Simulation summary

* parallel bilayer of WS2 on MoS2 midway between AbA BcB and AbA CaC stacking, stacking written from the bottom layer up, anion sites capitalized, lattice mismatch fully accommodated by strain, field-effect doping with two symmetric gates, 300 K electronic temperature, no relaxation upon doping: LDA (remark: not checked against measurements) electronic free energy measured from the AbA BcB registry at an n-type carrier density of 3×10¹³ cm⁻² 18.12 meV per unit cell
* a parallel bilayer of MoSe2 on WSe2 in AbA CaC stacking, sites lettered from the bottom, anions in capitals, strained to a common lattice, doped by two symmetric gates, carriers at 300 K, atoms held fixed: rev-vdW-DF2 with spin-orbit coupling (remark: not checked against measurements) electronic free energy measured from the AbA BcB registry at an n-type carrier density of 3×10¹³ cm⁻² 0.97 meV per unit cell